formula  system  method  remark  electric quadrupole coupling constant C_Q of the ²H nucleus [MHz]  EFG asymmetry parameter η
a-InGaZnO₄ (cooling rate 3 K/ps)  H atom (neighbours Zn at 1.81 Å (which has 4 O), In at 1.89 Å (5 O); nearest O at 2.72 and 2.76 Å) at an O vacancy holding one H (charge +1; as H on metal; the missing O was bonded to 2 In, 1 Ga and 1 Zn; nearest metals In at 2.1 Å, Zn at 2.2 Å, Ga at 2.2 Å, In at 2.8 Å and Ga at 3.3 Å)  LAK on r²SCAN geometries  such values missed their lab check, which had only other elements; a learned potential made the glass; includes a lasting rearrangement of the glass  0.055  0.22